Relaxed structures from a DFT study of Cr on Si's site at the Frank partial of interstitial type in Si (Fd-3m)

They can include metastable forms and reference structures, such as a clean host or a free molecule. Learned potentials proposed many of the starting structures, and made any amorphous part.

The defect in the dipole's cell (CrSi623, net moment 2 μB), relaxed in r2SCAN:
624
Lattice="20.0514 -20.3168 -0.0005 20.2121 20.3168 -0.0013 0 0 15.3992" pbc="T T T"
Si 25.356 -12.397 0.017
Si 25.374 -10.054 0.049
Si 18.653 -9.756 0.02
Si 14.122 -9.155 0.01
Si 20.902 -9.009 0.035
Si 14.139 -6.765 0.044
Cr 30.33 -0.028 0.038
Si 25.57 6.791 0.03
Si 18.799 9.02 0.033
Si 25.583 9.184 -0.002
Si 21.047 9.771 0.013
Si 14.333 12.397 0.018
Si 27.658 -9.527 0.088
Si 27.658 -7.146 0.095
Si 20.931 -6.657 0.068
Si 29.919 -6.561 0.095
Si 23.213 -5.971 0.082
Si 16.375 -5.895 0.064
Si 29.964 -4.166 0.114
Si 23.262 -3.594 0.112
Si 16.39 -3.515 0.111
Si 25.561 -2.907 0.123
Si 11.801 -2.81 0.119
Si 18.67 -2.737 0.114
Si 21.049 2.75 0.109
Si 27.939 2.879 0.094
Si 23.328 3.531 0.095
Si 16.456 3.602 0.128
Si 23.337 5.913 0.053
Si 16.498 5.978 0.09
Si 9.777 6.557 0.124
Si 18.777 6.668 0.068
Si 12.041 7.138 0.108
Si 12.038 9.52 0.088
Si 14.322 10.054 0.052
Si 25.594 -0.489 0.183
Si 18.724 -0.365 0.175
Si 21.004 0.378 0.166
Si 14.168 2.893 0.158
Si 9.756 4.161 0.172
Si 27.846 0.362 0.286
Si 14.178 0.472 0.272
Si 11.914 -0.295 0.424
Si 8.29 -1.337 1.477
Si 31.546 1.485 1.512
Si 6.001 -1.136 1.605
Si 33.714 -1.113 1.689
Si 5.941 1.125 1.663
Si 33.78 1.154 1.699
Si 22.069 18.351 1.744
Si 19.725 -19.146 1.767
Si 6.383 -4.764 1.845
Si 8.502 -3.631 1.843
Si 35.824 -1.951 1.77
Si 3.83 1.954 1.751
Si 37.788 1.981 1.755
Si 22.124 16.009 1.841
Si 19.919 19.158 1.766
Si 24.113 -16.064 1.876
Si 17.555 -15.993 1.854
Si 19.751 -15.204 1.867
Si 26.441 -13.255 1.941
Si 13.101 -13.169 1.883
Si 19.753 -12.872 1.905
Si 15.28 -12.209 1.9
Si 21.989 -12.146 1.921
Si 15.284 -9.857 1.932
Si 10.812 -9.564 1.899
Si 17.512 -9.008 1.948
Si 10.858 -7.186 1.893
Si 33.335 -4.744 1.907
Si 35.627 -4.252 1.881
Si 31.23 3.742 1.879
Si 6.358 4.736 1.9
Si 33.338 4.832 1.863
Si 28.845 7.23 1.896
Si 22.197 9.032 1.94
Si 28.888 9.606 1.897
Si 24.425 9.891 1.921
Si 17.703 12.154 1.919
Si 24.43 12.249 1.888
Si 19.937 12.883 1.898
Si 26.613 13.227 1.869
Si 13.253 13.251 1.947
Si 19.931 15.215 1.861
Si 28.741 -10.445 2.018
Si 22.014 -9.81 1.957
Si 24.289 -9.184 1.976
Si 31 -7.494 2.013
Si 24.316 -6.82 2.005
Si 17.529 -6.648 1.984
Si 26.597 -6.208 2.023
Si 12.981 -6.027 1.972
Si 19.793 -5.876 1.997
Si 26.648 -3.802 2.048
Si 12.971 -3.591 2.034
Si 19.83 -3.513 2.032
Si 22.123 -2.785 2.04
Si 15.234 -2.735 2.043
Si 24.496 2.751 2.019
Si 19.893 3.529 2.031
Si 26.749 3.622 2.012
Si 19.921 5.893 1.995
Si 26.73 6.06 1.959
Si 13.109 6.204 2.037
Si 22.184 6.669 1.975
Si 15.389 6.824 2.012
Si 8.694 7.492 2.033
Si 15.41 9.188 1.978
Si 17.685 9.818 1.956
Si 10.955 10.442 2.014
Si 28.932 -3.178 2.076
Si 22.177 -0.41 2.079
Si 17.581 0.422 2.107
Si 24.468 0.35 2.105
Si 17.603 2.798 2.054
Si 10.791 3.153 2.132
Si 13.071 3.797 2.074
Si 15.312 -0.34 2.167
Si 28.928 -0.735 2.299
Si 10.871 0.716 2.426
Si 8.816 -0.067 3.341
Si 30.931 0.142 3.314
Si 5.021 -1.925 3.554
Si 32.542 -1.572 3.623
Si 7.137 1.595 3.586
Si 34.702 1.964 3.637
Si 20.739 -18.344 3.7
Si 2.864 -1.159 3.66
Si 36.828 -1.142 3.692
Si 2.827 1.154 3.677
Si 36.837 1.172 3.701
Si 18.914 18.354 3.701
Si 20.825 -16.002 3.788
Si 23.043 -15.266 3.805
Si 16.476 -15.215 3.789
Si 23.077 -12.952 3.844
Si 16.439 -12.895 3.823
Si 18.651 -12.092 3.835
Si 11.96 -10.218 3.826
Si 9.708 -6.534 3.808
Si 5.178 -4.215 3.761
Si 9.726 -4.145 3.792
Si 32.257 -3.865 3.82
Si 7.44 3.878 3.822
Si 29.983 4.204 3.809
Si 34.522 4.253 3.784
Si 29.993 6.586 3.816
Si 32.131 7.738 3.81
Si 25.582 9.186 3.849
Si 27.741 10.259 3.823
Si 21.049 12.112 3.827
Si 27.784 12.622 3.801
Si 23.261 12.922 3.809
Si 16.614 12.956 3.844
Si 23.222 15.244 3.771
Si 16.644 15.27 3.808
Si 18.858 16.011 3.785
Si 25.357 -12.395 3.867
Si 25.375 -10.052 3.899
Si 18.656 -9.752 3.87
Si 27.659 -9.524 3.939
Si 14.123 -9.156 3.86
Si 20.905 -9.006 3.885
Si 27.66 -7.142 3.948
Si 14.14 -6.765 3.894
Si 20.932 -6.654 3.919
Si 23.213 -5.968 3.932
Si 16.376 -5.894 3.913
Si 27.928 2.846 3.938
Si 23.331 3.529 3.94
Si 23.337 5.911 3.901
Si 16.498 5.978 3.939
Si 18.777 6.669 3.917
Si 25.569 6.792 3.882
Si 18.799 9.02 3.883
Si 12.038 9.521 3.937
Si 21.048 9.771 3.863
Si 14.323 10.05 3.904
Si 14.336 12.393 3.87
Si 29.924 -6.563 3.955
Si 29.949 -4.166 3.99
Si 23.265 -3.591 3.962
Si 16.392 -3.515 3.959
Si 25.557 -2.887 3.978
Si 11.801 -2.811 3.969
Si 18.673 -2.736 3.961
Si 18.735 -0.365 4.016
Si 21.021 0.377 4.001
Si 21.052 2.75 3.955
Si 14.168 2.892 4.007
Si 16.456 3.603 3.976
Si 9.755 4.16 4.022
Si 9.776 6.557 3.974
Si 12.041 7.139 3.958
Si 25.592 -0.462 4.059
Si 14.177 0.472 4.119
Si 27.873 0.322 4.173
Si 11.914 -0.296 4.273
Si 8.285 -1.337 5.328
Si 31.378 1.367 5.366
Si 5.996 -1.136 5.459
Si 5.933 1.125 5.518
Si 33.668 1.16 5.504
Si 19.747 -19.148 5.637
Si 35.833 -1.942 5.62
Si 33.725 -1.103 5.56
Si 3.819 1.952 5.609
Si 37.819 1.983 5.637
Si 22.072 18.349 5.598
Si 19.924 19.158 5.625
Si 24.11 -16.065 5.728
Si 17.561 -15.991 5.71
Si 19.755 -15.202 5.721
Si 13.085 -13.195 5.733
Si 10.858 -7.188 5.743
Si 6.382 -4.764 5.697
Si 35.623 -4.245 5.727
Si 8.501 -3.632 5.694
Si 31.199 3.667 5.709
Si 6.356 4.736 5.75
Si 33.314 4.798 5.714
Si 28.843 7.227 5.749
Si 28.889 9.604 5.748
Si 24.429 12.25 5.739
Si 19.938 12.883 5.75
Si 26.613 13.227 5.723
Si 19.933 15.215 5.714
Si 22.127 16.008 5.693
Si 26.44 -13.256 5.791
Si 19.756 -12.871 5.757
Si 15.269 -12.224 5.751
Si 21.99 -12.145 5.772
Si 15.277 -9.867 5.782
Si 22.014 -9.809 5.808
Si 10.812 -9.565 5.75
Si 24.289 -9.184 5.826
Si 17.506 -9.014 5.798
Si 17.525 -6.653 5.834
Si 12.981 -6.027 5.823
Si 19.789 -5.88 5.847
Si 33.33 -4.73 5.75
Si 19.921 5.893 5.843
Si 26.728 6.051 5.808
Si 22.184 6.669 5.823
Si 22.197 9.032 5.79
Si 15.411 9.186 5.83
Si 17.686 9.817 5.806
Si 24.424 9.892 5.772
Si 17.704 12.152 5.771
Si 13.252 13.259 5.791
Si 28.741 -10.445 5.867
Si 31.002 -7.499 5.868
Si 24.314 -6.82 5.855
Si 26.594 -6.204 5.874
Si 26.637 -3.795 5.899
Si 12.971 -3.592 5.883
Si 19.825 -3.516 5.881
Si 28.915 -3.153 5.941
Si 22.116 -2.787 5.889
Si 15.234 -2.735 5.891
Si 22.158 -0.41 5.932
Si 17.583 0.421 5.949
Si 24.486 2.749 5.871
Si 17.603 2.797 5.901
Si 19.892 3.528 5.877
Si 26.744 3.611 5.857
Si 13.072 3.797 5.923
Si 13.11 6.203 5.886
Si 15.39 6.823 5.862
Si 8.693 7.492 5.883
Si 10.956 10.439 5.865
Si 15.313 -0.34 6.013
Si 24.435 0.351 5.962
Si 10.792 3.153 5.981
Si 28.852 -0.709 6.202
Si 10.875 0.716 6.274
Si 8.821 -0.067 7.188
Si 30.857 0.082 7.23
Si 5.016 -1.924 7.408
Si 7.145 1.595 7.431
Si 32.527 -1.58 7.479
Si 2.857 -1.159 7.519
Si 2.821 1.154 7.542
Si 36.777 1.173 7.536
Si 34.619 1.943 7.466
Si 20.732 -18.346 7.576
Si 20.823 -16.003 7.643
Si 16.464 -15.227 7.64
Si 5.176 -4.213 7.613
Si 9.727 -4.146 7.641
Si 36.819 -1.141 7.552
Si 34.506 4.237 7.634
Si 23.221 15.244 7.625
Si 18.854 16.013 7.634
Si 18.907 18.357 7.556
Si 23.041 -15.267 7.657
Si 23.076 -12.953 7.695
Si 16.43 -12.905 7.673
Si 25.356 -12.397 7.717
Si 18.643 -12.099 7.685
Si 11.958 -10.226 7.676
Si 25.373 -10.054 7.749
Si 18.651 -9.758 7.72
Si 14.119 -9.161 7.71
Si 20.899 -9.011 7.735
Si 14.138 -6.769 7.744
Si 9.709 -6.536 7.658
Si 32.25 -3.873 7.672
Si 7.442 3.879 7.67
Si 29.97 4.173 7.651
Si 29.992 6.564 7.662
Si 25.568 6.79 7.73
Si 32.126 7.726 7.66
Si 18.799 9.019 7.734
Si 25.583 9.183 7.698
Si 21.047 9.77 7.713
Si 27.744 10.251 7.676
Si 21.048 12.112 7.679
Si 14.335 12.398 7.717
Si 27.786 12.617 7.652
Si 23.26 12.922 7.661
Si 16.613 12.959 7.693
Si 16.639 15.274 7.656
Si 27.658 -9.526 7.788
Si 27.656 -7.144 7.796
Si 20.926 -6.66 7.768
Si 29.919 -6.564 7.804
Si 23.205 -5.973 7.782
Si 16.373 -5.897 7.763
Si 29.938 -4.167 7.837
Si 23.251 -3.597 7.813
Si 16.389 -3.517 7.809
Si 25.537 -2.889 7.83
Si 11.802 -2.811 7.819
Si 18.668 -2.738 7.811
Si 20.996 0.377 7.848
Si 21.044 2.75 7.804
Si 27.903 2.828 7.794
Si 23.322 3.531 7.789
Si 16.458 3.601 7.826
Si 23.335 5.912 7.751
Si 16.499 5.977 7.789
Si 9.777 6.556 7.823
Si 18.778 6.667 7.767
Si 12.042 7.137 7.807
Si 12.04 9.517 7.786
Si 14.323 10.054 7.751
Si 25.534 -0.466 7.925
Si 18.72 -0.366 7.865
Si 14.17 2.892 7.856
Si 9.756 4.16 7.871
Si 27.794 0.305 8.046
Si 14.182 0.472 7.968
Si 11.918 -0.296 8.122
Si 8.292 -1.337 9.176
Si 6.004 -1.136 9.306
Si 31.346 1.341 9.255
Si 33.699 -1.108 9.427
Si 5.949 1.125 9.365
Si 33.634 1.154 9.375
Si 19.687 -19.147 9.493
Si 6.383 -4.763 9.545
Si 8.502 -3.632 9.543
Si 35.812 -1.939 9.479
Si 3.839 1.954 9.455
Si 37.736 1.972 9.5
Si 22.121 16.01 9.544
Si 22.056 18.353 9.454
Si 19.901 19.159 9.487
Si 24.114 -16.063 9.577
Si 17.545 -16.001 9.563
Si 19.743 -15.209 9.571
Si 26.441 -13.255 9.641
Si 13.08 -13.207 9.584
Si 19.747 -12.877 9.607
Si 15.262 -12.231 9.601
Si 21.983 -12.15 9.622
Si 15.274 -9.873 9.632
Si 10.811 -9.572 9.601
Si 17.502 -9.019 9.648
Si 10.858 -7.192 9.593
Si 33.328 -4.733 9.602
Si 35.62 -4.243 9.578
Si 31.186 3.648 9.555
Si 6.359 4.736 9.6
Si 33.303 4.784 9.567
Si 28.851 7.203 9.604
Si 22.197 9.03 9.641
Si 28.893 9.587 9.6
Si 24.424 9.89 9.621
Si 17.701 12.156 9.622
Si 24.43 12.248 9.588
Si 19.935 12.885 9.6
Si 26.612 13.228 9.57
Si 13.251 13.257 9.642
Si 19.927 15.218 9.565
Si 28.741 -10.447 9.716
Si 22.008 -9.815 9.657
Si 24.284 -9.189 9.675
Si 31.002 -7.505 9.713
Si 24.307 -6.827 9.703
Si 17.521 -6.657 9.684
Si 26.587 -6.212 9.723
Si 12.981 -6.03 9.673
Si 19.783 -5.884 9.697
Si 26.625 -3.805 9.744
Si 12.971 -3.593 9.733
Si 19.817 -3.521 9.732
Si 22.105 -2.791 9.74
Si 15.234 -2.736 9.742
Si 24.47 2.749 9.72
Si 19.892 3.528 9.73
Si 26.727 3.615 9.704
Si 19.921 5.892 9.695
Si 26.724 6.05 9.658
Si 13.11 6.203 9.736
Si 22.184 6.668 9.675
Si 15.39 6.824 9.711
Si 8.694 7.491 9.732
Si 15.41 9.189 9.679
Si 17.685 9.819 9.656
Si 10.957 10.435 9.712
Si 28.9 -3.163 9.785
Si 22.116 -0.414 9.781
Si 17.583 0.421 9.805
Si 24.371 0.351 9.805
Si 17.603 2.797 9.753
Si 10.793 3.153 9.831
Si 13.073 3.796 9.773
Si 15.313 -0.341 9.866
Si 28.826 -0.722 10.035
Si 10.877 0.716 10.124
Si 8.824 -0.069 11.038
Si 30.795 0.081 11.147
Si 5.024 -1.926 11.252
Si 32.488 -1.575 11.349
Si 7.15 1.595 11.283
Si 20.743 -18.345 11.399
Si 2.867 -1.159 11.361
Si 36.773 -1.143 11.426
Si 2.83 1.153 11.374
Si 36.694 1.17 11.419
Si 34.505 1.914 11.386
Si 18.874 18.361 11.417
Si 20.825 -16.003 11.489
Si 23.042 -15.266 11.504
Si 16.447 -15.238 11.491
Si 23.075 -12.953 11.543
Si 16.42 -12.914 11.524
Si 18.635 -12.105 11.535
Si 11.959 -10.23 11.527
Si 9.708 -6.535 11.506
Si 5.177 -4.214 11.461
Si 9.728 -4.145 11.49
Si 32.25 -3.874 11.523
Si 7.444 3.88 11.521
Si 29.985 4.137 11.516
Si 34.486 4.218 11.493
Si 30.005 6.539 11.522
Si 32.125 7.722 11.512
Si 25.583 9.183 11.549
Si 27.742 10.254 11.519
Si 21.049 12.112 11.527
Si 27.785 12.619 11.498
Si 23.261 12.921 11.509
Si 16.609 12.962 11.544
Si 23.221 15.243 11.471
Si 16.634 15.277 11.509
Si 18.847 16.015 11.486
Si 25.355 -12.398 11.566
Si 25.372 -10.056 11.598
Si 18.646 -9.764 11.57
Si 27.656 -9.53 11.637
Si 14.119 -9.162 11.56
Si 20.895 -9.016 11.585
Si 27.655 -7.15 11.643
Si 14.138 -6.77 11.594
Si 20.922 -6.665 11.618
Si 29.92 -6.579 11.647
Si 23.2 -5.98 11.631
Si 16.373 -5.898 11.614
Si 27.892 2.826 11.63
Si 23.324 3.531 11.645
Si 23.335 5.912 11.604
Si 16.498 5.978 11.639
Si 18.778 6.667 11.617
Si 25.568 6.79 11.581
Si 18.799 9.019 11.583
Si 12.039 9.519 11.637
Si 21.047 9.77 11.563
Si 14.322 10.055 11.602
Si 14.332 12.399 11.57
Si 29.942 -4.188 11.665
Si 23.244 -3.605 11.662
Si 16.388 -3.518 11.66
Si 25.528 -2.901 11.675
Si 11.802 -2.81 11.668
Si 18.668 -2.739 11.663
Si 25.469 -0.481 11.745
Si 18.721 -0.367 11.725
Si 20.998 0.377 11.713
Si 21.045 2.749 11.66
Si 14.169 2.893 11.707
Si 16.457 3.602 11.676
Si 9.757 4.161 11.721
Si 9.778 6.557 11.673
Si 12.042 7.138 11.657
Si 27.692 0.31 11.809
Si 14.181 0.472 11.82
Si 11.917 -0.295 11.973
Si 8.292 -1.338 13.026
Si 6.003 -1.136 13.154
Si 5.944 1.125 13.212
Si 19.727 -19.149 13.316
Si 35.735 -1.928 13.349
Si 33.596 -1.113 13.341
Si 33.435 1.145 13.294
Si 3.832 1.954 13.3
Si 37.791 1.977 13.306
Si 22.071 18.349 13.294
Si 19.922 19.157 13.32
Si 24.113 -16.064 13.426
Si 17.554 -15.998 13.406
Si 19.749 -15.205 13.417
Si 13.071 -13.219 13.436
Si 10.811 -9.567 13.447
Si 10.857 -7.188 13.441
Si 6.383 -4.764 13.394
Si 35.611 -4.239 13.43
Si 8.502 -3.632 13.392
Si 31.077 1.169 13.374
Si 31.172 3.554 13.429
Si 6.358 4.736 13.449
Si 33.273 4.764 13.417
Si 28.849 7.22 13.441
Si 28.89 9.599 13.442
Si 24.43 12.249 13.437
Si 19.936 12.884 13.448
Si 26.613 13.227 13.418
Si 19.929 15.216 13.411
Si 22.124 16.007 13.391
Si 26.441 -13.256 13.49
Si 19.752 -12.874 13.454
Si 15.255 -12.235 13.451
Si 21.987 -12.147 13.471
Si 15.273 -9.876 13.482
Si 22.012 -9.811 13.506
Si 24.288 -9.186 13.525
Si 17.502 -9.019 13.498
Si 17.522 -6.656 13.535
Si 12.981 -6.027 13.522
Si 19.786 -5.883 13.547
Si 33.323 -4.73 13.459
Si 19.921 5.893 13.545
Si 26.73 6.054 13.508
Si 22.183 6.669 13.526
Si 22.197 9.032 13.49
Si 15.41 9.188 13.528
Si 17.685 9.818 13.505
Si 24.424 9.891 13.471
Si 17.702 12.153 13.469
Si 13.246 13.26 13.494
Si 28.74 -10.447 13.566
Si 30.999 -7.504 13.565
Si 24.313 -6.821 13.552
Si 26.596 -6.21 13.569
Si 26.644 -3.8 13.586
Si 12.971 -3.592 13.583
Si 19.821 -3.519 13.584
Si 28.931 -3.159 13.598
Si 22.111 -2.791 13.593
Si 15.233 -2.735 13.593
Si 22.14 -0.413 13.647
Si 17.602 2.798 13.604
Si 24.485 2.75 13.576
Si 19.891 3.529 13.582
Si 26.745 3.615 13.555
Si 13.072 3.797 13.623
Si 13.109 6.204 13.586
Si 15.39 6.824 13.561
Si 8.693 7.491 13.582
Si 10.955 10.435 13.564
Si 28.848 -0.68 13.654
Si 15.311 -0.34 13.718
Si 17.58 0.421 13.659
Si 24.408 0.351 13.67
Si 10.792 3.154 13.681
Si 10.875 0.717 13.974
Si 8.821 -0.068 14.888
Si 5.023 -1.925 15.102
Si 7.144 1.595 15.132
Si 34.621 1.936 15.135
Si 20.741 -18.344 15.246
Si 2.866 -1.159 15.208
Si 36.813 -1.146 15.24
Si 2.829 1.154 15.224
Si 36.781 1.169 15.213
Si 18.903 18.354 15.245
Si 20.825 -16.002 15.337
Si 16.46 -15.227 15.334
Si 5.177 -4.214 15.31
Si 9.727 -4.145 15.34
Si 32.338 -1.527 15.263
Si 34.505 4.231 15.322
Si 27.785 12.619 15.348
Si 23.221 15.243 15.321
Si 18.852 16.011 15.332
Si 23.043 -15.266 15.353
Si 23.077 -12.952 15.393
Si 16.431 -12.904 15.369
Si 18.644 -12.098 15.382
Si 11.961 -10.217 15.374
Si 9.709 -6.535 15.356
Si 32.278 -3.852 15.393
Si 7.442 3.879 15.371
Si 30.003 4.208 15.357
Si 29.999 6.588 15.364
Si 32.131 7.74 15.361
Si 27.743 10.255 15.368
Si 21.049 12.112 15.376
Si 23.261 12.922 15.359
Si 16.611 12.958 15.39
Si 16.637 15.273 15.352
